Simulation summary

[r2SCAN on r2SCAN+rVV10 geometries] SiO₂(101) (α-cristobalite, single SiOH: 4.9 nm⁻²), C atom (in a molecule with no bond to the surface; bonded to 3 H and N; one of 4 alike) of intact adsorbed W(NtBu)2(NMe2)2, surface coverage 0.61 nm⁻²: ground-state q_Bader(C) = 0.38 e, Bader charge on C in the core-hole state, including the charge of the hole = -0.75 e, increase in the adsorbate's Bader electron population with the core hole (an overestimate of the charge transfer) = 0.05, CLS_max − CLS_min for C 1s over like atoms (initial state) = 0.39 eV